DFT results

| formula | system | functional | remark | ⁶⁹Ga isotropic hyperfine coupling [MHz] | Ga-69 dipolar hyperfine constant A_dip (A∥ = A_iso + 2A_dip) [MHz] |
|---|---|---|---|---|---|
| GaN (gallium nitride) | As-P pair (As_N–P_N), charge +1, spin 1/2, about C1 symmetry, nucleus: Ga with 3 N at 1.92 Å and 1 As at 2.35 Å, 2.35 Å from the atom with the most spin | HSE06 | the isotropic part lacks core polarization | 72.0 | 27.7 |